Calculated properties

| Compound | System | Theory | Remark | Principal ²⁹Si hyperfine value (smallest in size) [MHz] | Principal ²⁹Si hyperfine value (middle in size) [MHz] | Principal ²⁹Si hyperfine value (largest in size) [MHz] |
|---|---|---|---|---|---|---|
| silicon | tellurium–vacancy defect pair (Te<sub>Si</sub>–V<sub>Si</sub>), charge +1, spin 1/2, about Cs symmetry, nucleus: Si with 3 Si at 2.35 to 2.48 Å, 3.7 Å from the atom with the most spin, mean of 2 alike | HSE06 | the isotropic part lacks core polarization | -24.3 | -25.7 | -31.0 |